Simulation summary

## (110)-oriented NiO<sub>2</sub>F surface (C222<sub>1</sub>), 4.0 Å film
r2SCAN meta-GGA results
density of states within about 0.2 eV of the Fermi level: 0.279 states/eV per atom
spin polarisation near the Fermi level: 100 %
largest spin moment on one atom: 1.404 μB

## MnTaTi<sub>4</sub> (C2/m)
DFT (PBEsol) results
density of states within about 0.2 eV of the Fermi level: 0.973 states/eV per atom

## (11-20)-oriented ordered AlP<sub>0.2</sub>Sb<sub>0.8</sub> surface (R3m), 6.4 Å film
HSE06 hybrid DFT results
electron affinity: 4.8 eV

## ZnN<sub>6</sub> (C2), neutral N vacancy (site 6 of 8), 42-atom cell, Zn-rich
SevenNet-l3i5 (machine-learned potential) results
formation energy: -0.9 eV

## HgCa<sub>2</sub>O<sub>3</sub> (Immm)
r2SCAN meta-GGA results
bulk modulus: 119 GPa

## Mn2ZnC (R3m), (11-20) surface, 7.0 Å film
HSE06 hybrid DFT results
remark: doubtful: it includes the strain energy of another functional's geometry
surface energy: 1.7 J/m²

## potassium trichlorocadmate (Imma), substitutional S impurity at the Cl site (4-fold site), 1 in 18
MS0 results
net spin moment of the cell: 1.002 μB
largest spin moment on one atom: 0.524 μB

## (100)-oriented Zr<sub>3</sub>SiN surface (Cmcm), 6.9 Å film
HSEsol results
work function: 3.1 eV

## PtCo<sub>5</sub>MoTa (P1)
r2SCAN meta-GGA results
remark: doubtful
formation energy: -0.1 eV per atom

## SnW<sub>2</sub>S<sub>4</sub>Se<sub>2</sub> (Cm), two-dimensional crystal, 2 layers
r2SCAN+D3(BJ) results
remark: doubtful
electron affinity: 5.1 eV

## AlCuAg<sub>2</sub>Se<sub>4</sub> (I-4), substitutional Co impurity at the Cu site, 1 in 4
r2SCAN meta-GGA results
density of states within about 0.4 eV of the Fermi level: 0.587 states/eV per atom
spin polarisation near the Fermi level: 5.07 %
largest spin moment on one atom: 2.313 μB

## zinc-blende AlAs (F-43m), Li substituting for Al, 1 in 16
r2SCANh results
calculated gap between filled and empty levels: 0.000 eV

## La2InSi2 (P4/mbm), neutral La-on-In antisite, 30-atom cell
AM05 results
density of states within about 0.4 eV of the Fermi level: 0.523 states/eV per atom

## CuCoC<sub>8</sub>N<sub>12</sub> (Cmmm)
HSEsol results
remark: not the ground state; doubtful
onset of strong absorption (10 per μm): 6.281 eV
reflectance at 589 nm: 7.414 %
refractive index at 589 nm: 1.748
extinction coefficient at 589 nm: 0.000
refractive index at 193 nm: 2.452
extinction coefficient at 193 nm: 0.350

## Ag2GeS3 (Cc), (010) surface, 12.1 Å film
HSEsol results
electron affinity: 4.5 eV

## CdI2-type silicon(IV) sulfide, substitutional Nb impurity at the Si site, 6.25% Nb
PBEsol+SOC results
net spin moment of the cell: 0.985 μB
largest spin moment on one atom: 0.473 μB
largest orbital moment on one atom, in size: 0.019 μB